Computed values

SiC (Cm); PBEsol; density of states N(E) averaged over approximately EF ± 0.2 eV: 0.109 states/eV per atom
La2AgInSb4 (P-4m2, tetragonal), under 1.5 GPa; r2SCAN; density of states N(E) averaged over approximately EF ± 0.2 eV: 0.387 states/eV per atom
TaNbIr2 (P4/mmm), +1.6% biaxial strain in the (001) plane; r2SCAN; density of states N(E) averaged over approximately EF ± 0.2 eV: 0.785 states/eV per atom; strain energy Es: 11.59 meV per atom; average in-plane stress (σxx + σyy)/2 (tensile > 0): 7.248 GPa
ordered W0.5Mo0.5Co3 (P-6m2, hexagonal); r2SCAN; density of states N(E) averaged over approximately EF ± 0.2 eV: 0.648 states/eV per atom; spin polarisation near the Fermi level: 22.87 %; max. atomic spin moment ms: 0.804 μB
SrZrNi4P4 (C2/m, monoclinic), -1.5% biaxial strain parallel to (100); optB86b-vdW; density of states N(E) averaged over approximately EF ± 0.2 eV: 0.315 states/eV per atom
Ca2LaTaN4 (I-4m2, tetragonal); PBE (remark: doubtful); density of states N(E) averaged over approximately EF ± 0.2 eV: 0.045 states/eV per atom
KInHf2Se6 (Amm2, orthorhombic), under 6 GPa; PBEsol (remark: doubtful); density of states N(E) averaged over approximately EF ± 0.2 eV: 0.173 states/eV per atom
Ta2VC3 (Immm), +2.4% biaxial strain in the (001) plane; PW91; density of states N(E) averaged over approximately EF ± 0.2 eV: 0.487 states/eV per atom; strain energy Es: 23.34 meV per atom; average in-plane stress (σxx + σyy)/2 (tensile > 0): 14.18 GPa
IrCo7 (P-6m2, hexagonal); PBE; density of states N(E) averaged over approximately EF ± 0.2 eV: 0.987 states/eV per atom; spin polarisation near the Fermi level: -35.16 %; max. atomic spin moment ms: 1.646 μB
tellurium (Te) (C2/m, monoclinic); r2SCAN (remark: doubtful); density of states N(E) averaged over approximately EF ± 0.2 eV: 0.157 states/eV per atom
L10 TiRh; PBE; density of states N(E) averaged over approximately EF ± 0.2 eV: 1.265 states/eV per atom; ⟨vF⟩: 3.476 10⁵ m/s
PbGa5P4 (R3m, rhombohedral); RPBE; density of states N(E) averaged over approximately EF ± 0.2 eV: 0.116 states/eV per atom
MoRu (P4/mmm, tetragonal); LDA; density of states N(E) averaged over approximately EF ± 0.2 eV: 1.044 states/eV per atom; ⟨vF⟩: 6.137 10⁵ m/s
Co3NiAl4 (R3, rhombohedral); PBE; density of states N(E) averaged over approximately EF ± 0.2 eV: 0.768 states/eV per atom
PtNiGeSi (Pm); PBEsol; density of states N(E) averaged over approximately EF ± 0.2 eV: 0.275 states/eV per atom
NiCd2Al (Pm, monoclinic); PBE; density of states N(E) averaged over approximately EF ± 0.2 eV: 0.417 states/eV per atom
Zn5Sn (R32, rhombohedral); LDA; density of states N(E) averaged over approximately EF ± 0.2 eV: 0.233 states/eV per atom
TiGeSi (C2/c, monoclinic), under uniaxial strain of +2% in the [001] direction, other dimensions fixed; PBE; density of states N(E) averaged over approximately EF ± 0.2 eV: 0.393 states/eV per atom; strain energy Es: 5.529 meV per atom; stress along the uniaxial loading direction (positive for tension): 5.831 GPa
ordered Zr0.5Ti0.5Se2 (I-4m2, tetragonal); r2SCAN; density of states N(E) averaged over approximately EF ± 0.2 eV: 0.159 states/eV per atom
titanium mononitride (TiN) (P63/mmc, hexagonal), constrained to the ZrN lattice; LDA; density of states N(E) averaged over approximately EF ± 0.2 eV: 0.478 states/eV per atom
HfVO4 (P4/mmm, tetragonal); PBEsol; density of states N(E) averaged over approximately EF ± 0.2 eV: 0.385 states/eV per atom; spin polarisation near the Fermi level: 100 %; max. atomic spin moment ms: 1.078 μB
YTlGe (Cmcm, orthorhombic); vdW-DF-cx; density of states N(E) averaged over approximately EF ± 0.2 eV: 0.514 states/eV per atom
PtNiSi2 (Pmn21, orthorhombic), +1.5% [010] uniaxial strain; r2SCAN; density of states N(E) averaged over approximately EF ± 0.2 eV: 0.259 states/eV per atom
YIr5 (P6/mmm, hexagonal); PBEsol; density of states N(E) averaged over approximately EF ± 0.2 eV: 1.252 states/eV per atom; shear modulus (VRH average): 114.9 GPa; Hill Young's modulus EH: 300.4 GPa; elastic stiffness c11: 388.8 GPa; elastic stiffness c12: 182.0 GPa; elastic stiffness c13: 168.4 GPa